DFT results

crystal; system; functional; remark; core-level W 4f7/2 binding energy (from the Fermi level, calibrated to one measured line) [eV]; core-level W 4f7/2 binding-energy shift (relative to the substrate's own line) [eV]; initial-state part of the W 4f7/2 shift (relative to the substrate's own line) [eV]; final-state (screening) part of the W 4f7/2 shift (relative to the substrate's own line) [eV]
adsorbate-free W (110) facet; "surface W atom (bonded to 10 W, and to Cl of the adsorbate; level with the adsorbate-free surface's top heavy atom; one of 2 alike) beside reacted HCl (split into Cl (on W) and H (on W)), adsorbate coverage of 0.88 per nm²"; r2SCAN ΔSCF on r2SCAN+rVV10 geometries; "its lab check passed, but had no case like this; other products may be lower"; 31.23; -0.16; 0.00; -0.16